{"compound": "amorphous In-Zn-O with In:Zn = 1:5", "system": "O atom (bonded to 1 In and 3 Zn at 1.96 to 2.25 Å), pristine structure from quench run 3", "method": "DFT-r2SCAN", "remark": "such values missed their lab check; a learned potential made the glass", "nuclear quadrupole coupling constant C_Q of ¹⁷O [MHz]": 2.18, "EFG tensor asymmetry": 0.46}
{"compound": "adsorbate-free GaN(10-10)", "system": "one impact of a neutral 15 eV Ar atom, incident along the normal, aimed at a point 0.1 Å from the middle of the widest gap between the top atoms, on a line that passes 1.64 Å from N at the top and 1.73 Å from Ga 0.3 Å below the top, slab at 0 K, depths below the host's highest atom, negative above it", "method": "r²SCAN molecular dynamics", "remark": "one trajectory, not a mean", "instantaneous separation r between the projectile and its nearest neighbour at 64.4 fs [Å]": 2.40, "instantaneous separation r between the projectile and its nearest neighbour at 84 fs [Å]": 2.70, "instantaneous separation r between the projectile and its nearest neighbour at 98.1 fs [Å]": 3.14, "instantaneous separation r between the projectile and its nearest neighbour at 112.1 fs [Å]": 3.37, "instantaneous separation r between the projectile and its nearest neighbour at 126.1 fs [Å]": 3.65}
{"compound": "bare Co(0001) slab", "system": "Al atom (in C2H6Al; bonded to 2 C, and to 3 Co of the surface) of the adsorbed product of the step AlMe3 → AlMe2* + Me*, adsorption density 1.19 nm⁻²", "method": "RPBE ΔSCF on r²SCAN+rVV10 geometries", "remark": "not checked against measurements; the product may have lower forms", "core-level Al 2p3/2 binding-energy shift (relative to Al bonded to 3 C in gaseous AlMe3, after adding the adsorbate-free surface's work function) [eV]": -2.26}
{"compound": "one chlorine atom introduced into the amorphous W2N structure", "system": "averaged over supercells, no ZPE correction", "method": "RPBE on rescaled r²SCAN geometries", "remark": "not checked against measurements; the glass itself settled at a site, which makes this unsure; a cell of the glass isn't fully settled; a most stable site has a host atom moved to another place, and a lower one may have been missed; a learned potential made the glass", "ΔE_sol per atom from Cl2(g) at the lowest-energy site [eV]": 0.56}